## a-InZnO (In:Zn = 5:1), O atom (neighbours Zn at 1.86 Å (which has 4 O), In at 2.03 Å (5 O), In at 2.12 Å (5 O); 2.11 Å from the defect) at an O vacancy (charge +2; the missing O was bonded to 3 In; nearest metals In at 2.1 Å, In at 2.1 Å, In at 2.7 Å, Zn at 3.0 Å and In at 3.8 Å)
LAK with a full core hole on r2SCAN geometries results
remark: such values missed their lab check; a learned potential made the glass
O K-edge XAS onset shift vs. the same atom in the defect-free structure: -0.23 eV
ΔE_centroid (O K-edge XAS, relative to the same atom without the defect): -0.18 eV

## amorphous InGaZnO4 of low density (5.53 g/cm³), O atom (neighbours Ga at 1.84 Å (which has 4 O), In at 2.10 Å (4 O), In at 2.14 Å (4 O); 3.48 Å from the defect) at an O vacancy (charge 0; the missing O was bonded to 3 In and 1 Zn; nearest metals In at 1.7 Å, Zn at 2.0 Å, In at 2.5 Å, In at 2.9 Å and In at 2.9 Å)
r2SCAN with a full core hole results
remark: such values missed their lab check; a learned potential made the glass
O K-edge XAS onset shift vs. the same atom in the defect-free structure: -0.07 eV
ΔE_centroid (O K-edge XAS, relative to the same atom without the defect): 0.10 eV

## amorphous In-Ga-Zn oxide (In:Ga:Zn = 3:1:1), O atom (of a hydroxyl; neighbours Zn at 1.98 Å (which has 4 O), In at 2.10 Å (5 O); H at 0.973 Å; 0.97 Å from the defect) at interstitial H (charge +1; as a hydroxyl; nearest metals Zn at 2.4 Å, In at 2.6 Å, In at 2.7 Å, In at 2.8 Å and In at 3.4 Å)
r2SCAN with half a core hole results
remark: such values missed their lab check; a learned potential made the glass
O K-edge XAS onset shift vs. the same atom in the defect-free structure: 2.46 eV
ΔE_centroid (O K-edge XAS, relative to the same atom without the defect): 1.32 eV

## a-InZnO (In:Zn = 1:3), O atom (of a hydroxyl; neighbours Zn at 1.99 Å (which has 4 O), Zn at 1.99 Å (4 O), Zn at 1.99 Å (4 O); H at 1.033 Å; 1.03 Å from the defect) at interstitial H (charge +1; as a hydroxyl; nearest metals Zn at 2.4 Å, Zn at 2.4 Å, Zn at 2.5 Å, Zn at 2.5 Å and In at 3.0 Å)
r2SCAN with a full core hole results
remark: such values missed their lab check; a learned potential made the glass; includes a lasting rearrangement of the glass
O K-edge XAS onset shift vs. the same atom in the defect-free structure: 1.32 eV
ΔE_centroid (O K-edge XAS, relative to the same atom without the defect): 1.27 eV

## a-InZnO (In:Zn = 1:2), O atom (neighbours Zn at 1.99 Å (which has 4 O), Zn at 2.09 Å (4 O), In at 2.10 Å (5 O), In at 2.25 Å (6 O); 1.68 Å from the defect) at an O vacancy (charge +2; the missing O was bonded to 2 In and 2 Zn; nearest metals Zn at 1.9 Å, In at 1.9 Å, Zn at 2.0 Å, In at 2.5 Å and Zn at 3.0 Å)
r2SCAN with a full core hole results
remark: such values missed their lab check; a learned potential made the glass
O K-edge XAS onset shift vs. the same atom in the defect-free structure: -0.66 eV
ΔE_centroid (O K-edge XAS, relative to the same atom without the defect): -0.21 eV

## a-In–Ga–Zn–O with cation ratio In:Ga:Zn = 3:2:1, O atom (of a hydroxyl; neighbours In at 2.20 Å (which has 6 O), In at 2.21 Å (5 O); H at 1.002 Å; 1.0 Å from the defect) at interstitial H (charge +1; as a hydroxyl; nearest metals In at 2.4 Å, In at 2.6 Å, Ga at 3.0 Å, In at 3.1 Å and In at 3.3 Å)
r2SCAN with a full core hole results
remark: such values missed their lab check; a learned potential made the glass
O K-edge XAS onset shift vs. the same atom in the defect-free structure: 1.37 eV
ΔE_centroid (O K-edge XAS, relative to the same atom without the defect): 1.32 eV

## a-InGaO (In:Ga = 1:2), O atom (neighbours Ga at 1.82 Å (which has 4 O), Ga at 1.94 Å (5 O), Ga at 1.96 Å (5 O); 2.17 Å from the defect) at an O vacancy (charge +2; the missing O was bonded to 2 In and 1 Ga; nearest metals Ga at 2.1 Å, In at 2.2 Å, In at 2.4 Å, Ga at 2.9 Å and Ga at 3.4 Å)
LAK with a full core hole on r2SCAN geometries results
remark: such values missed their lab check; a learned potential made the glass
O K-edge XAS onset shift vs. the same atom in the defect-free structure: 0.22 eV
ΔE_centroid (O K-edge XAS, relative to the same atom without the defect): -0.04 eV

## a-InGaO (In:Ga = 1:5), O atom (neighbours Ga at 1.78 Å (which has 5 O), Ga at 1.78 Å (4 O); 3.88 Å from the defect) at an O vacancy (charge 0; the missing O was bonded to 2 In and 2 Ga; nearest metals Ga at 1.0 Å, Ga at 2.2 Å, In at 2.2 Å, In at 2.8 Å and Ga at 3.2 Å)
LAK with a full core hole on r2SCAN geometries results
remark: such values missed their lab check; a learned potential made the glass
O K-edge XAS onset shift vs. the same atom in the defect-free structure: -1.23 eV
ΔE_centroid (O K-edge XAS, relative to the same atom without the defect): -0.26 eV